DFT results

According to RPBE, the Pd-doped (11-21)[1-100] symmetric tilt GB in hcp Ru (A = 0.84 nm² per solute) (remark: the same calculation in r2SCAN missed its lab check) has a solute binding energy at the most stable site relative to a substitutional site in bulk Ru, negative if bound of -0.25 eV.